First-principles data

With r2SCAN, we obtain for titanium iron germanide (Ti₂Fe₃Ge) (space group P6₃/mmc, No. 194) an Im ε_inter at ħω = 0.5 eV of 71, an Im ε_inter at ħω = 0.75 eV of 57, an Im ε_inter at ħω = 1 eV of 47, an Im ε_inter at ħω = 1.25 eV of 38, an Im ε_inter at ħω = 1.5 eV of 33 and an Im ε_inter at ħω = 2 eV of 26.